| Compound | Space group | Case | Functional | Result |
|---|---|---|---|---|
| monoclinic FeCo2Ni | C2/m | +1.5% uniaxial strain along [010] | DFT (PBE) | density of states within about 0.2 eV of the Fermi level 1.071 states/eV per atom; mean Fermi velocity 2.660 10⁵ m/s; spin polarisation near the Fermi level -70.39 %; largest spin moment on one atom 2.628 μB; energy relative to the unstrained cell 1.500 meV/atom; uniaxial stress, positive in tension 2.675 GPa |
| Zr2WMoS8 | Pm | +3% biaxial strain in the (001) plane | r2SCAN+rVV10 | density of states within about 0.4 eV of the Fermi level 0.532 states/eV per atom |